Simulation summary

Within r2SCAN molecular dynamics, the recoil ejection of AlF from the surface of fluorinated α-Al2O3(0001), with 5.1 terminal F and 5.1 bridging F per nm² (kick along the outward normal to the group AlF as a whole, which has 2 Al-O and 1 Al-F bonds to the surface and whose Al lies 1.61 Å below the highest atom, 1.37 nm² cell at 0 K, one trajectory after a recoil of 14.15 eV) is found to have a change in AlF height from 0 to 7.04 fs of 0.530 angstrom, a change in AlF height from 0 to 14.48 fs of 1.02 angstrom, a change in AlF height from 0 to 23.37 fs of 1.50 angstrom, a change in AlF height from 0 to 37.62 fs of 2.07 angstrom, a change in AlF height from 0 to 50.63 fs of 2.51 angstrom and a change in AlF height from 0 to 66.79 fs of 3.01 angstrom.